According to transition-state theory on HSE06-D3(BJ)//r2SCAN+rVV10, the reaction CF3COOH → O2CCF3* + H* (opening one of the surface's Si-O bonds) on amorphous SiO₂ with 4.1 OH/nm² (1.45 nm² cell, gas at 10 Pa) (remark: r2SCAN+rVV10 missed its lab check on sticking probabilities; a lower path may exist; one patch of a glass that a learned potential made; the product can fall back, so it assumes a further step that takes 1 s; the slab has a lower form; with estimated vibrations) has a log10 of the net rate per site in s⁻¹ at 150 °C, ignoring competing reactions of -9.4, a log10 of the net rate per site in s⁻¹ at 250 °C, ignoring competing reactions of -10.1, a log10 of the net rate per site in s⁻¹ at 350 °C, ignoring competing reactions of -10.9 and a log10 of the net rate per site in s⁻¹ at 450 °C, ignoring competing reactions of -11.5.